Simulation summary

r2SCAN meta-GGA run on TiFe6Al [P4/mmm] finished: real part of the relative permittivity at 633 nm = -3.7, imaginary part of the dielectric function at 633 nm = 25
r2SCAN+rVV10 run on tetragonal CaSb₃O₄Br₃ [I4mm, #107] finished: Br 4p PDOS per atom integrated over occupied states = 5.5, occupied Br 4p band center relative to the valence band maximum = -2.26 eV
r2SCAN meta-GGA run on PrMgSn [I4/mmm] finished: bare Drude plasma energy = 2.85 eV, lowest principal unscreened plasma frequency = 2.05 eV, ħω of the lowest plasmon = 12.89 eV, total solar absorptance of an opaque surface = 52 %, T_vis of a 10 nm film = 30 %, energy width ΔE of the hyperbolic window = 0.00 eV
r2SCAN+rVV10 run on tetragonal AmOI [P4/nmm, #129] finished: electric field gradient V_zz at O = -1.17 ×10²¹ V/m², EFG asymmetry parameter η at the O site = 0.00, modulus of the oxygen nuclear quadrupole coupling e²Qq/h = 0.722 MHz, position of the highest-frequency peak in the oxygen NQR spectrum = 0.217 MHz, electric field gradient V_zz at I = -4.80 ×10²¹ V/m², EFG asymmetry parameter η at the I site = 0.00